First-principles data

Péligot's salt (KCrO3Cl) was studied in r²SCAN, where its band gap pressure coefficient equals -27.9 meV/GPa, its calculated band gap volume deformation potential equals 0.42 eV, its calculated logarithmic volume derivative of the minimum direct bandgap equals 0.49 eV and its K equals 14.9 GPa.
Within r²SCAN+U, Fr3MoF6 (Fm-3m) is found to have a conduction-band effective mass of 0.40 m_e.